Calculated properties

Within DFT (PBEsol), a neutral Si vacancy in GeSiO$_4$ [P$\bar{4}$2$_1$m, tetragonal] (24-atom host supercell, chemical potentials taken from the elemental phases) is found to have a defect formation energy of 14.34 eV. Within HSE06 hybrid DFT, a neutral vanadium vacancy (14-fold site) in V$_4$Cr [R$\bar{3}$m, rhombohedral] (V-rich limit, 35-atom supercell) (remark: doubtful: it includes the strain energy of another functional's geometry) is found to have a defect formation energy of 3.63 eV. Within LAK, a neutral Ag antisite on the Al site in ScAgCuAl [F$\bar{4}$3m, cubic] (32-atom host supercell, chemical potentials taken from the elemental phases) (remark: doubtful: it includes the strain energy of another functional's geometry) is found to have a defect formation energy of 1.16 eV. A neutral Al vacancy (next to 6 Al, 3 Cu and 3 Ni) in NiCuAl3 [R3m] (35-atom cell, from the pure elements) was studied in HSE06 hybrid DFT (remark: doubtful: it includes the strain energy of another functional's geometry), where its defect formation energy equals 1.61 eV. Within DFT-LDA, a neutral Sn antisite on the Se site (site 2 of 3) in Hf$_3$SnSe$_8$ [P2/m, monoclinic] (24-atom host supercell, chemical potentials taken from the elemental phases) (remark: doubtful: it includes the strain energy of another functional's geometry) is found to have a defect formation energy of 0.97 eV. Within DFT (PBEsol), a neutral Mg antisite on the Cr site in Mg$_2$Cr$_3$GaS$_8$ [R$\bar{3}$m, rhombohedral] (28-atom host supercell, chemical potentials taken from the elemental phases) (remark: not the ground state) is found to have a defect formation energy of -0.34 eV. A neutral F vacancy (3-fold site) in Ba2CuF6 [Cmce] (36-atom cell, from the pure elements) was studied in BLYP (remark: doubtful: it includes the strain energy of another functional's geometry), where its defect formation energy equals 3.12 eV. Within DFT (PBEsol), a neutral Sn-on-Hf antisite in SnHf2MoS8 [C2/m] (24-atom cell, from the pure elements) is found to have a defect formation energy of 3.57 eV. A neutral O vacancy in Ba$_3$OS$_2$ [P$\bar{3}$m1, trigonal] (24-atom host supercell, chemical potentials taken from the elemental phases) was studied in r2SCAN meta-GGA, where its defect formation energy equals 5.85 eV. Within optB86b-vdW, a neutral Ge antisite on the Ag site (site 1 of 2) in Ag$_2$GaGeTe$_4$ [I$\bar{4}$, tetragonal] (32-atom host supercell, chemical potentials taken from the elemental phases) (remark: doubtful: it includes the strain energy of another functional's geometry) is found to have a defect formation energy of 0.92 eV. A neutral Ge-on-Rh antisite (site 3 of 3) in Sc6Rh5Ge [Immm] (24-atom cell, from the pure elements) was studied in r2SCAN+D3(BJ), where its defect formation energy equals 0.78 eV. A neutral Al vacancy (site 4 of 5) in InAl$_5$As$_5$Sb [Cm, monoclinic] (36-atom host supercell, chemical potentials taken from the elemental phases) was studied in DFT (PBEsol) (remark: doubtful), where its defect formation energy equals 2.88 eV. A neutral F vacancy in BaCoF$_6$ [R$\bar{3}$m, rhombohedral] (32-atom host supercell, chemical potentials taken from the elemental phases) was studied in r2SCAN meta-GGA, where its defect formation energy equals 1.50 eV. Within DFT (PBEsol), neutral O at an interstitial site in Pb$_6$Cd$_2$SeTe$_7$ [Pm, monoclinic] (32-atom host supercell, chemical potentials taken from the elemental phases) is found to have a defect formation energy of -0.69 eV. Within MS1, a neutral Rh self-interstitial in La$_2$Rh$_4$InSn$_3$ [P$\bar{4}$m2, tetragonal] (30-atom host supercell, chemical potentials taken from the elemental phases) (remark: doubtful: it includes the strain energy of another functional's geometry) is found to have a defect formation energy of 0.80 eV. Within HSE06 hybrid DFT, a neutral Au vacancy (4-fold site) in Ca$_2$Au$_3$InAl$_4$ [P$\bar{4}$m2, tetragonal] (30-atom host supercell, chemical potentials taken from the elemental phases) (remark: doubtful: it includes the strain energy of another functional's geometry) is found to have a defect formation energy of 1.85 eV. A neutral Al vacancy in Sc$_2$IrAl [Fm$\bar{3}$m, cubic] (32-atom host supercell, chemical potentials taken from the elemental phases) was studied in r2SCAN+SOC, where its defect formation energy equals 0.55 eV. A neutral Lu vacancy (site 1 of 3) in Lu$_5$Sn$_3$O [Fmmm, orthorhombic] (36-atom host supercell, chemical potentials taken from the elemental phases) was studied in HSE06 hybrid DFT (remark: doubtful: it includes the strain energy of another functional's geometry), where its defect formation energy equals 1.78 eV. Within r2SCAN meta-GGA, a neutral Si antisite on the Pt site in PtPdNi$_2$Si$_2$ [P4mm, tetragonal] (24-atom host supercell, chemical potentials taken from the elemental phases) is found to have a defect formation energy of 2.80 eV. Within vdW-DF3-opt1, neutral H at an interstitial site in CaPb$_4$S$_5$ [I4/m, tetragonal] (40-atom host supercell, chemical potentials taken from the elemental phases) (remark: doubtful: it includes the strain energy of another functional's geometry) is found to have a defect formation energy of 1.23 eV. A neutral Br vacancy in HfTiBr$_6$ [P$\bar{3}$1m, trigonal] (24-atom host supercell, chemical potentials taken from the elemental phases) was studied in r2SCAN+D3(BJ) (remark: doubtful: the reference from which the result counts may be unsound), where its defect formation energy equals 3.34 eV. Within MACE-MPA-0 (machine-learned potential), a neutral O vacancy (next to 6 Sc) in Sc$_3$ZrO [Cm, monoclinic] (30-atom host supercell, chemical potentials taken from the elemental phases) is found to have a defect formation energy of 6.01 eV. Within r2SCAN meta-GGA, a neutral C vacancy (site 2 of 2) in Hf$_7$C$_3$ [R$\bar{3}$m, rhombohedral] (Hf-rich limit, 30-atom supercell) is found to have a defect formation energy of 0.43 eV. Within HSE06 hybrid DFT, a neutral In self-interstitial in Au$_4$In$_2$Sb [P2$_1$/m, monoclinic] (28-atom host supercell, chemical potentials taken from the elemental phases) (remark: doubtful: it includes the strain energy of another functional's geometry) is found to have a defect formation energy of 0.76 eV. A neutral Si-on-Mo antisite (6-fold site) in Mo10Si5P [C2] (32-atom cell, from the pure elements) was studied in DFT (PBEsol), where its defect formation energy equals 0.51 eV. Within AM05, a neutral Y vacancy (18-fold site) in YNi$_2$Al$_3$ [P6/mmm, hexagonal] (36-atom host supercell, chemical potentials taken from the elemental phases) (remark: doubtful: it includes the strain energy of another functional's geometry) is found to have a defect formation energy of 4.42 eV. A neutral Si antisite on the Ge site (site 2 of 4) in SnGe$_6$Si [Amm2, orthorhombic] (32-atom host supercell, chemical potentials taken from the elemental phases) was studied in PET-OMat-S (machine-learned potential), where its defect formation energy equals 0.09 eV. A neutral Se antisite on the Ag site in CsAgAu$_2$Se$_2$ [C2/m, monoclinic] (36-atom host supercell, chemical potentials taken from the elemental phases) was studied in DFT (PBEsol), where its defect formation energy equals 1.04 eV. Within BEEF-vdW, a neutral Sc self-interstitial in ScCuIn [P6$_3$/mmc, hexagonal] (36-atom host supercell, chemical potentials taken from the elemental phases) (remark: doubtful: it includes the strain energy of another functional's geometry) is found to have a defect formation energy of 1.59 eV. A neutral Pt vacancy (6-fold site) in MnPt3O6 [Cmmm] (30-atom cell, from the pure elements) was studied in r2SCAN+rVV10 (remark: not the ground state; doubtful: it includes the strain energy of another functional's geometry), where its defect formation energy equals 2.26 eV. Within SOGGA, a neutral Pd vacancy (next to 2 Cu, 7 Pd and 3 Sn) in Pd$_4$CuSn [C2/m, monoclinic] (36-atom host supercell, chemical potentials taken from the elemental phases) (remark: doubtful: it includes the strain energy of another functional's geometry) is found to have a defect formation energy of 1.41 eV. A neutral Ti-on-Mo antisite (site 2 of 3) in TiMo3Te8 [Pmm2] (24-atom cell, from the pure elements) was studied in SevenNet-l3i5 (machine-learned potential) (remark: doubtful: it includes the strain energy of another functional's geometry), where its defect formation energy equals -0.90 eV.